First-principles data

With DD-r²SCAN + one-dimensional multiphonon theory with HSE06 coupling, we obtain for a Cr-for-Ge substitution in rutile germanium dioxide (P42/mnm, No. 136) (net spin 1 μB at charge +1 and 2 μB at charge 0) (remark: a lower electronic state was found; other routes probably dominate; depends on where the coupling is taken; such values missed their lab check badly, and real capture can be far faster) a hole capture cross section by direct multiphonon emission at 300 K for the defect in charge state 0 of 1.2e-18 cm².
Calculations on a neutral Te atom on Si's site in clean Si(001)-2×1 at an in-plane strain of −3.0% (2.22 nm² cell) with r²SCAN+rVV10 yield a ⟨d(Te–host)⟩ for Te in atomic layer 2 of 2.62 angstrom, a mean tellurium–host bond length in the third atomic layer between the dimer rows of 2.64 angstrom, a mean Te–host bond length at a layer-4 site between the dimer rows of 2.63 angstrom, a mean distance from tellurium in the sixth atomic layer to its bonded host neighbours of 2.59 angstrom and a mean Te–host bond length in the ninth atomic layer of 2.60 angstrom.
Calculations on aniline adsorbed on β-Si3N4(10-10) with 4.5 NH2 and 4.5 NH per nm² (coverage 0.76 per nm², intact) with r²SCAN+rVV10 yield a surface distortion energy of 0.06 eV, a distortion energy of the adsorbate, E_dist,ads of 0.01 eV, an interaction energy of adsorbate and substrate frozen in their adsorbed geometries of -0.91 eV and a nonlocal dispersion contribution to the adsorption energy of -0.39 eV.
With transition-state theory with Eckart tunneling on ωB97M-V//ωB97X-D3(BJ), we obtain for ligand exchange between Ta(CH3)3Cl2 and SiH3N(CH3)2 to give Ta(N(CH3)2)(CH3)2Cl2 and SiH3CH3 in the gas phase (remark: not checked against measurements) a log10 of the high-pressure-limit rate constant (cm³ molecule⁻¹ s⁻¹) at 100 °C of -30.0, a log10 of the high-pressure-limit rate constant (cm³ molecule⁻¹ s⁻¹) at 200 °C of -27.3, a log10 of the high-pressure-limit rate constant (cm³ molecule⁻¹ s⁻¹) at 300 °C of -25.6 and a log10 of the high-pressure-limit rate constant (cm³ molecule⁻¹ s⁻¹) at 400 °C of -24.3.
With r²SCAN+rVV10, we obtain for w-Zn0.67Mg0.33O with 8.33% S on the anion sublattice (stress-free, one quasi-random Zn32Mg16O44S4 cell) a V/N_cation of 24.45 Å3, a lattice parameter ratio c/a of 1.598 and a mean u parameter of 0.3821.
With HSE06 on r²SCAN geometries, we obtain for an O atom (bonded to 4 Zn; 3.73 Å from the defect) at an O vacancy holding two H (charge +2; as one H on metal and a hydroxyl; the missing O was bonded to 1 Ga and 3 Zn; nearest metals Ga at 1.7 Å, Zn at 2.3 Å, Zn at 2.8 Å, Zn at 3.0 Å and Zn at 3.4 Å) in amorphous Ga-Zn-O with Ga:Zn = 1:2 (remark: such values missed their lab check; a learned potential made the glass) a ¹⁷O NMR quadrupolar coupling parameter C_Q of 3.95 MHz.
Calculations on Sb substituting for As at the Ga core of a 30° Shockley partial in gallium arsenide (F-43m, No. 216) (Burgers vector 1/6⟨112⟩, line along ⟨110⟩, glide plane (111), core structure: glide set, with its core atoms paired along the line, one defect per 16.0 Å of line) with HSE06 on r²SCAN geometries (remark: not checked against measurements) yield an equilibrium charge state q at the dislocation core for E_F = E_VBM + E_g/2 of 0.00 e and a stable q (bulk site, E_F − E_V = E_g/2) of 0.00 e.
Calculations on CCCHCHCC adsorbed on Si/Ti-terminated Ti5Si3(0001) with rev-vdW-DF2 (remark: the program warned about an electronic state) yield a nearest surface Ti distance from adsorbate C of 1.98 angstrom, a nearest surface Si distance from adsorbate C of 1.84 angstrom, a longest C-C bond length in the adsorbate of 1.45 angstrom and a longest C-H bond length in the adsorbate of 1.10 angstrom.
Calculations on N on O's site next to O on N's site in Si2N2O (Cmc21) (charge -1, spin 1/2, about C1 symmetry, nucleus: O with 2 Si at 1.62 to 1.67 Å, part of the defect, 2.87 Å from the atom with the most spin) with r²SCAN on HSE06 geometries (remark: this charge is never the stable one; in a test radical the isotropic part was over 25% off the all-electron value) yield an a_iso(¹⁷O) of 0.19 MHz and a ¹⁷O anisotropic hfi parameter (A∥ − a)/2 of -0.15 MHz.
Calculations on tetragonal SrTiO3(001) (TiO2 termination), clean at the outset, carrying 14.9 adsorbed HCl per nm² (1.21 nm² cell) with r²SCAN+rVV10 (remark: a rebuilt layer, which a real surface needn't reach; from a provisional projection) yield a mean ICOHP per H–O bond, added H with 1 O neighbours of -9.03 eV and a mean H-O bond order (ICOBI) for added H bonded to 1 O of 0.72.
With HSE06, we obtain for interstitial O near the interface of amorphous HfO2 on amorphous Al2O3 (4.4 Å into the amorphous HfO2 from interface 2, bonded to 1 Hf + 2 O at charge +2, bonded to 3 Hf at charge -2) (remark: one site in one model; the glass itself may hold the carrier; this method missed its lab check; includes rebonding) a vertical trap level E_T − E_V(a-HfO2) for charge +1 → 0 of 2.58 eV, a relaxation energy after the vertical transition from charge +1 to 0 of 1.86 eV and a configuration coordinate displacement ΔQ for the +1/0 transition of 12.8 amu^½ Å.
With rev-vdW-DF2 on r²SCAN+rVV10 geometries, we obtain for one Ca atom on free-standing monolayer 1T-SnS2 with one S vacancy in the upper face (remark: the same calculation in r2SCAN+rVV10 missed its lab check; a lower state that displaces an atom of the sheet isn't counted) a depth of the deepest binding site below the free-atom energy (positive if bound) of 4.53 eV and an energy relative to an adatom on the pristine sheet at its deepest site of -0.63 eV.